DFT results

With r²SCAN ΔSCF on r²SCAN+rVV10 geometries, we obtain for a surface Ru atom (bonded to 6 Al and 4 Ru, and to Cl of the adsorbate; 0.1 Å above the adsorbate-free surface's top heavy atom) beside intact adsorbed HCl on clean RuAl(110) slab (coverage 1.00 per nm²) (remark: its lab check passed, but had no case like this; at best metastable, as a reacted form is lower) a Ru 3d5/2 binding energy shift relative to the substrate peak of 0.06 eV, a Ru 3d5/2 initial-state shift vs. the substrate line of 0.18 eV and a screening component of the substrate-referenced ruthenium 3d5/2 binding-energy shift of -0.12 eV.